DFT results

* CH3CH2I* → C2H5* + I* on Mo(110) already carrying 4.5 × 10¹⁴ N(CH3)2/cm², A = 1.12 nm²: harmonic transition-state theory on rev-vdW-DF2 (remark: this method missed its lab check on clean surfaces' barriers; the program warned about an electronic state; the layer rearranges into a higher form than its reference, and a lower one may exist; the barrier may be too low, as DFT didn't follow the whole path) log₁₀ of the forward rate constant kf (s⁻¹) at 200 °C 12.9, log₁₀ of the forward rate constant kf (s⁻¹) at 300 °C 12.9, log₁₀ of the forward rate constant kf (s⁻¹) at 400 °C 13.0
* reaction Ir(MeCp)(chd)* → Ir(chd)* + (MeCp)* on Ir(211) precovered with 7.7 O per nm², 1.82 nm² cell, chd: 1,3-cyclohexadiene: harmonic transition-state theory on r2SCAN+rVV10//rev-vdW-DF2 (remark: the same calculation in rev-vdW-DF2 missed its lab check on clean surfaces' barriers; an adsorbate's ring lies on the surface, and has nearly left its metal; an adsorbed state may be short-lived; may be too fast, as any rise to the separated fragments isn't counted) log₁₀ of the forward rate constant kf (s⁻¹) at 200 °C 12.4, log₁₀ of the forward rate constant kf (s⁻¹) at 300 °C 12.4, log₁₀ of the forward rate constant kf (s⁻¹) at 400 °C 12.4
* elementary step Si2H6_ad → 2 SiH3_ad on Ru(10-15) with a Si precoverage of 5.9 × 10¹⁴ atoms/cm², A = 1.35 nm²: harmonic transition-state theory on r2SCAN+rVV10//rev-vdW-DF2 (remark: the same calculation in rev-vdW-DF2 missed its lab check on clean surfaces' barriers; an adsorbate has partly split; an adsorbed state may be short-lived; it may split as it lands) log₁₀ of the forward rate constant kf (s⁻¹) at 200 °C 10.0, log₁₀ of the forward rate constant kf (s⁻¹) at 300 °C 10.5, log₁₀ of the forward rate constant kf (s⁻¹) at 400 °C 10.8